Ta2VFe3 (R-3m), +4.5% biaxial strain in the (0001) plane
functional: DFT-LDA
D(E) averaged from about 0.2 eV below to about 0.2 eV above E_F: 1.301 states/eV per atom
largest local magnetic moment (spin contribution): 0.000 μ_B
ΔE vs. the undeformed cell: 65.79 meV/atom
average in-plane stress (tensile positive): 17.75 GPa

AgScInAl (#47), +1.5% uniaxial strain along [010], other dimensions held
functional: r²SCAN
calculated bandgap energy: 0.0 eV

SrCo3 (#166)
functional: HSE12s
magnetic moment per atom: 1.5 Bohr magnetons per atom

Zr4GaCdC2 (#187)
functional: r²SCAN
volume per atom: 18 Å^3/atom

Cs2Cu2ZrTe4 (#3), C222 order with 50% unlike pairs
functional: r²SCAN
volume per atom: 35 Å^3/atom

Sc2InSbO6 (R3), on the lattice of Sc2BiSbO6
functional: GGA-PBEsol
calculated E_g^dir: 2.014 eV

SrCuTeF (#129)
functional: r²SCAN+D3(BJ)
electron effective mass m*: 0.33 mₑ

SnC6Si (Amm2), +1% uniaxial strain along [010]
functional: rev-vdW-DF2
ΔE vs. the undeformed cell: 0.069 meV/atom
uniaxial stress (+ tensile, − compressive): 0.214 GPa

silver aluminate (#194)
functional: MS-PBEl
electron effective mass m*: 0.49 mₑ

Zr2RuSi2 (#71)
functional: MS1
remark: doubtful: it includes the strain energy of another functional's geometry
ΔH_f: -0.9 eV/atom

Hf3CdC (#63)
functional: PET-OMat-S (machine-learned potential)
volume per atom: 18 Å^3/atom

MnGeS3 (#63)
functional: GGA-PBEsol
ΔH_f: -0.3 eV/atom

VNi (#123)
functional: HISS
lowest optical phonon frequency at Γ (imaginary shown as negative): 201.6 cm-1

Ta5VPt2 (#115), spins ferromagnetic
functional: TM
remark: doubtful: it includes the strain energy of another functional's geometry
ΔH_f: -0.4 eV/atom

Sn4HfZr3S12 (Pm)
functional: B1WC
calculated E_g^dir: 1.904 eV

NbMo5Ir2 (#115)
functional: MS2
D(E) averaged from about 0.2 eV below to about 0.2 eV above E_F: 1.113 states/eV per atom

zinc-blende Si0.5Ge0.5, -2.4% uniaxial strain along [001]
functional: Tersoff (force field)
ΔE vs. the undeformed cell: 4.150 meV/atom
uniaxial stress (+ tensile, − compressive): -2.559 GPa

Bi2SbS4 (Imma), -2% uniaxial strain along [100]
functional: HSE
calculated bandgap energy: 0.0 eV

ordered Hg0.6Zn0.4S (#160), +2% biaxial strain in the (11-20) plane, other dimensions held
functional: HSE
average nearest-neighbor distance ⟨d_NN⟩: 2.478 angstrom
minimum first-shell coordination distance d_min of S: 2.369 angstrom
longest S–neighbour distance in the first coordination sphere: 2.579 angstrom

dysprosium disilicate (#12)
functional: r²SCAN
largest local magnetic moment (spin contribution): 4.845 μ_B

Sr2IrNi (#160)
functional: HSE
calculated bandgap energy: 0.0 eV

HI3 (#11)
functional: r²SCAN+D3(BJ)
lowest optical phonon frequency at Γ (imaginary shown as negative): -252.4 cm-1
absorption edge at α = 10 μm⁻¹: 2.124 eV
spectral reflectance at 589 nm: 22.68 %
real refractive index (589 nm): 2.741
589 nm extinction coefficient: 0.430
real refractive index (193 nm): 2.155

Ba3SrNb2O9 (#164)
functional: DD-r²SCANH
calculated E_g^dir: 5.287 eV

Sr3RuO6 (C2/m), -0.5% uniaxial strain along [100]
functional: WC
magnetic moment per atom: 0.2 Bohr magnetons per atom